First-principles data

tetragonal CaVSi4O10 [#130]; r2SCAN+U; E above hull: 66 meV/atom; density: 2.89 g/cm^3
orthorhombic GaGeI3 [#63]; r2SCAN+rVV10 shifted to the HSE06 gap; calculated E_onset − Eg: 0.39 eV; energy at which direct absorption first reaches 10 per micrometre: 2.70 eV; 589 nm absorption coefficient due to k-conserving transitions: 0.00 per μm; η_max of an ideal 0.5 μm thick solar cell (direct transitions only): 10.5 %
rhombohedral Mg3Zn8Al [#160]; r2SCAN; E_f: -0.08 eV/atom
LiCdCl3 [P21/m]; r2SCAN+rVV10; shortest Li–Cl distance: 2.37 Å; shortest Cd–Cl distance: 2.60 Å
orthorhombic Y2GaS [#63]; r2SCAN; absorption cross section per unit volume of a small sphere in water from 400 to 700 nm: 27 μm²/μm³; absorption cross section per unit volume of a small sphere in water from 700 to 1350 nm: 8.7 μm²/μm³
orthorhombic NaCuHfS3 [#63]; r2SCAN; shortest Cu–S distance: 2.26 Å; shortest Hf–S distance: 2.56 Å; shortest Na–S distance: 2.90 Å
K3Na3MnBr8 [R-3m]; r2SCAN+U+rVV10; shortest Mn–Br distance: 2.74 Å; shortest Na–Br distance: 2.96 Å; shortest K–Br distance: 3.21 Å
monoclinic AgV2S4 [#12]; r2SCAN; E_f: -0.91 eV/atom